Computed values

At the r²SCAN level, monoclinic Ba$_2$Sb$_2$O$_5$ (P2$_1$/c) (remark: doubtful) shows a harmonic average of the effective mass of holes over crystal directions of 1.333 m_e.
According to mBJ, trigonal MgCdZnO$_3$ (P3m1) has a calculated E$_g$ of 2.21 eV.
At the r²SCAN+SOC level, orthorhombic Ga$_4$NSb$_3$ (Pmm2) shows an atomic volume of 23.5 Å³ per atom.
At the PBEsol level, orthorhombic CaGaAlSe$_4$ (Cmcm) shows a formation energy per atom of -1.01 eV/atom.
At the SCAN level, trigonal Hf$_2$Ta$_3$WC$_6$ (P$\bar{3}$m1) shows a near-Fermi-level density of states (DOS, window half-width ≈ 0.4 eV) of 0.292 states/eV per atom.
According to r²SCAN, Ta2Si3C5 (P3m1) (-1.5% uniaxial strain along [0001]) has a near-Fermi-level density of states (DOS, window half-width ≈ 0.2 eV) of 0.269 states/eV per atom, an E$_{strained}$ − E$_{unstrained}$ of 2.967 meV per atom and a uniaxial stress σ (positive in tension) of -5.450 GPa.
At the r²SCAN+rVV10 level, tetragonal Rb$_2$CrBr$_4$ (I4/mmm) shows a near-Fermi-level density of states (DOS, window half-width ≈ 0.2 eV) of 0.115 states/eV per atom, a spin polarisation near the Fermi level of 100 % and a largest local spin magnetic moment μ$_{spin}$ of 3.761 μ_B.
At the HSE06 level, tetragonal Ga$_4$PAs$_2$Sb (I$\bar{4}$) (-1% [110] uniaxial strain) shows a softest optical mode frequency at q = 0 (negative if unstable) of 78.86 1/cm.
According to rVV10, triclinic AsF$_4$ (P1) (remark: without LO-TO splitting) has a highest-frequency Γ mode without LO–TO splitting of 678 1/cm.
According to MACE-MPA-0 (machine-learned potential), GeSn5C2 (P3m1) (remark: without LO-TO splitting) has a highest-frequency Γ mode without LO–TO splitting of 538 1/cm.
According to PBEsol, rhombohedral Pt$_4$Pd (R$\bar{3}$m) has a softest optical mode frequency at q = 0 (negative if unstable) of 41.68 1/cm.
According to r²SCAN, rhombohedral NaCaMgInBr$_6$ (R3) (remark: without LO-TO splitting) has a highest-frequency Γ mode without LO–TO splitting of 220 1/cm.